Computed values

Calculations on the recoil ejection of HBr from the surface of initially bare monoclinic HfO2(-111), then modified (added HBr: 6.9 per nm²) (kick along the outward normal to the group HBr as a whole, which has no covalent bonds to the surface and whose Br is outermost, 1.31 nm² cell at 0 K) with r2SCAN (remark: not checked against measurements) yield a frozen-atom removal energy (to take neutral HBr far away with every atom frozen) of 0.36 eV.